Simulation summary

wz-AlN with V_Al at the 180° DW on (21$\bar{3}$0), IDB* structure, kink-kink separation 2.5 cells, kink-mediated wall motion using the existing kinks, defect charge state q = -3, areal density 1/(123 Å²) on the wall by r2SCAN+rVV10 (remark: not checked against measurements; uncorrected for its images' field, which can attract the wall) => overall migration barrier of the domain wall past the defect in the easier direction 2.279 eV, overall energy barrier for the domain wall to pass the defect, harder direction 2.311 eV
substitutional Mg on the Zn site with a paired O vacancy at the 180° domain boundary on the (21$\bar{3}$0) plane in wurtzite ZnO, IDB* inversion domain boundary, kinks every 2½ unit cells, wall step by motion of these kinks, defect charge 0, positions (0.333, 0.667, 0) and (-0.333, 0.333, 0) in units of the nonpolar parent's lattice vectors, 1 defect per 89 Å² of wall by r2SCAN on r2SCAN+rVV10 geometries (remark: not checked against measurements) => overall migration barrier of the domain wall past the defect in the easier direction 0.657 eV, overall energy barrier for the domain wall to pass the defect, harder direction 0.657 eV, E$_{b}$ of the pristine domain wall (same wall area) 0.486 eV